Simulation summary

With r²SCAN molecular dynamics, we obtain for the recoil ejection of Al(NH2) from the surface of NH$_{2}$/NH$_{3}$ (3:1) on AlN(0001), one ligand per top Al atom (kick along the outward normal to the group Al(NH2) as a whole, which has 3 Al-N bonds to the surface and whose Al lies 2.42 Å below the highest atom, 1.00 nm² cell at 0 K, one trajectory after a recoil of 13.92 eV, the departing fragment being the kicked atoms with any ligands that hung on them, less any that have broken away) (remark: may be off, as the trajectory didn't conserve energy well) a greatest force pulling the departing fragment back of 7.04 eV/Å and a rise of the departing fragment at the greatest force of 1.01 Å.